crystal, symmetry, method, result
Rh4Y3La, R-3m, r2SCAN, formation enthalpy -0.80 eV/atom
CrB-type LaGa, Cmcm, r2SCAN, per-atom electron population of the occupied La(5d) states 2.0; centroid of the occupied La 5d PDOS (EF = 0) -1.44 eV; per-atom electron population of the occupied La(4f) states 0.1; centroid of the occupied La 4f PDOS (EF = 0) -0.97 eV; per-atom electron population of the occupied Ga(4s) states 1.1; centroid of the occupied Ga 4s PDOS (EF = 0) -5.89 eV
GaCuIrRh, F-43m, r2SCAN, per-atom electron population of the occupied Ga(4s) states 1.2; centroid of the occupied Ga 4s PDOS (EF = 0) -7.36 eV; per-atom electron population of the occupied Ga(4p) states 2.3; centroid of the occupied Ga 4p PDOS (EF = 0) -4.12 eV
Ba5SbP2, I4/mcm, r²SCAN+rVV10, average volume per atom 37.5 A^3/atom
Al2FeLa6, P-62m, r2SCAN, average volume per atom 30.5 A^3/atom
Cu4IrZr5, P4/mmm, r2SCAN, density of states at the Fermi energy 0.62 per eV per atom
Al2Ir3Mg, P4/mmm, r2SCAN, D(EF) with spin-orbit interaction 0.17 per eV per atom; E_coh with spin-orbit coupling 5.54 eV/atom
AuAg2Mg, P4/mmm, r2SCAN, bare Drude plasma energy 8.38 eV; smallest eigenvalue of the unscreened plasma frequency tensor 8.22 eV; plasmonic figure of merit −ε′/ε″ at 633 nm 2.3; solar absorptivity of the opaque material 14 %; visible light transmission (VLT) through a 10 nm film 39 %; spectral width of the hyperbolic regime 0.00 eV
EuHP4O12, P-1, r2SCAN, hole mass mh at 9° off the b-axis 34 m_e
La3MgO, Pmmm, r²SCAN+rVV10, G 26.1 GPa; Young's modulus of elasticity 66.0 GPa; Poisson's ratio 0.26; ρ_calc 5.61 g cm⁻³; bulk modulus B 45.4 GPa; universal anisotropy factor AU 0.41
ZrBr4, C2/c, r²SCAN+rVV10, electron effective mass at 6° from the c axis 1.5 m_e; electron m* (∥ b) 3.2 m_e; effective electron mass at 6° to the a* axis 3.6 m_e
W4Nb5Ta, P4/mmm, r2SCAN, density of states at the Fermi energy 0.84 per eV per atom